DFT results

Formula & Space group & Case & Theory & Remark & Result \\
\hline
GaHgSbTe & R3m, rhombohedral & - & MS0 & doubtful: it includes the strain energy of another functional's geometry & formation energy -0.19 eV/atom \\
NOTi$_{10}$ & P-1, triclinic & - & MACE-MPA-0 (machine-learned potential) & - & volume 14.9 Å³/atom \\
NiAl8 & I4/mmm & Si substituting for Al (next to 11 Al and 1 Ni), 1 in 24 & OFR2 & doubtful: it includes the strain energy of another functional's geometry & substitution energy 0.42 eV \\
CaO$_{4}$W & C2/c, monoclinic & Sb-for-W substitution, 1 in 4 & r2SCAN meta-GGA & - & net spin moment of the cell 1 μB; largest spin moment on one atom 0.229 μB \\
S$_{3}$Zr$_{2}$ & R-3, rhombohedral & (11-20) surface, 12.3 Å film & GGA-PBEsol & - & work function 4.61 eV \\
CrB-type NbB & Cmcm & (100) surface, 9.8 Å film & DFT-LDA & - & density of states within about 0.2 eV of the Fermi level 0.522 states/eV per atom \\
Hf$_{3}$MnZr$_{2}$ & Cmmm, orthorhombic & (100) surface, 4.9 Å film & rev-vdW-DF2 & - & work function 3.88 eV \\
IrO$_{4}$Ru & I4$_{1}$md, tetragonal & - & r²SCAN+rVV10 & - & density of states within about 0.4 eV of the Fermi level 0.450 states/eV per atom \\
MgLa2Zn & P4/mmm & (110) surface, 10.7 Å film & r2SCAN meta-GGA & - & surface energy 0.82 J/m2 \\
Ag6BiPSe8 & F-43m & - & GGA-PBEsol & - & formation energy 0.00 eV/atom \\
TiPd2In & Fm-3m & Au substituting for Pd, 1 in 16 & HISS & - & density of states within about 0.4 eV of the Fermi level 0.550 states/eV per atom \\
ordered Sc$_{0.625}$Ga$_{0.375}$N & P2/m, monoclinic & Sn-for-Ga substitution (site 2 of 2), 1 in 6 & r2SCAN meta-GGA & - & substitution energy 1.67 eV \\
ordered Ba$_{0.25}$Ca$_{0.75}$Pd$_{2}$ & P3m1, trigonal & neutral N interstitial, 36-atom cell & r2SCAN meta-GGA & - & density of states within about 0.4 eV of the Fermi level 0.389 states/eV per atom \\
CoRhScSi$_{2}$ & I-4m2, tetragonal & - & PET-OMat-S (machine-learned potential) & - & bulk modulus 156 GPa \\
RaSrCdSb2 & Cmc21 & (010) surface, 9.4 Å film & GGA-PBEsol & - & electron affinity 2.12 eV \\
Br$_{5}$CdClRbSb & P1, triclinic & - & GGA-PBEsol & - & volume 36.3 Å³/atom \\
BiCuSr & P-6m2, hexagonal & (11-20) surface, 4.5 Å film & r²SCAN+rVV10+SOC & - & ionization energy 3.30 eV \\
CGeSi$_{2}$ & C2/m, monoclinic & (010) surface, 7.0 Å film & DFT-LDA & doubtful: it includes the strain energy of another functional's geometry & surface energy 1.09 J/m2 \\
2H-NbS$_{2}$ & P6$_{3}$/mmc, hexagonal & Br-for-S substitution, 25% Br & rVV10 & - & density of states within about 0.4 eV of the Fermi level 0.463 states/eV per atom \\
ordered CdS$_{0.2}$Se$_{0.2}$Te$_{0.6}$ & R3m, rhombohedral & (11-20) surface, 8.9 Å film & SCAN+rVV10 & doubtful: it includes the strain energy of another functional's geometry & surface energy 0.33 J/m2 \\
Hf3TiP4 & - & (11-20) film, about 7 Å thick, with Sb for the outermost P & HSE06 hybrid DFT & - & calculated band gap 0.00 eV \\
AuSbSrTe$_{3}$ & P2$_{1}$/m, monoclinic & (010) surface, 11.0 Å film & mTASK & - & electron affinity 3.16 eV \\
Ir$_{5}$TaW$_{4}$ & P4/mmm, tetragonal & neutral Ta vacancy, 40-atom cell, from the pure elements & r²SCAN+SOC & doubtful & formation energy 2.99 eV \\
Al$_{2}$ScSi$_{2}$ & P-3m1, trigonal & - & GGA-PBEsol & without LO-TO splitting & highest zone-center phonon frequency 390 cm-1 \\
CoInIrSc & F-43m, cubic & (110) surface, 6.7 Å film & r2SCAN meta-GGA & - & surface energy 1.77 J/m2 \\
BCCoLa & P4/nmm, tetragonal & - & HSE06 hybrid DFT & doubtful: it includes the strain energy of another functional's geometry & formation energy -0.11 eV/atom \\
CuO$_{2}$Rb & C2/c, monoclinic & (100) surface, 6.4 Å film & HSE06 hybrid DFT & - & calculated band gap 3.00 eV \\
CoNiZr$_{4}$ & I422, tetragonal & (100) surface, 12.7 Å film & EAM (force field) & - & surface energy 2.12 J/m2 \\
S$_{4}$Se$_{4}$Sn$_{3}$W & Cm, monoclinic & neutral Se vacancy (site 3 of 3), 24-atom cell, from the pure elements & GGA-PBEsol & - & formation energy 1.19 eV \\
Zr3Pd4Ge2Si2 & C2/m & - & GGA-PBEsol & - & density of states within about 0.4 eV of the Fermi level 0.372 states/eV per atom \\
AuBa$_{2}$Se & Pmmn, orthorhombic & (001) surface, 9.4 Å film & HSEsol & - & density of states within about 0.2 eV of the Fermi level 0.908 states/eV per atom \\
ordered BiAsSe$_{2}$Te$_{0.75}$S$_{0.25}$ & Pm, monoclinic & - & rev-vdW-DF2 & - & calculated band gap 0.28 eV \\